First-principles data

[HSE06 on r2SCAN geometries] amorphous InGaZnO4 with a low mass density of 5.53 g cm⁻³, O atom (bonded to 1 In, 1 Ga and 2 Zn at 1.88 to 2.17 Å), melt-quench model no. 6, without defects (remark: such values missed their lab check; a learned potential made the glass): quadrupole coupling C_Q of ¹⁷O = 1.54 MHz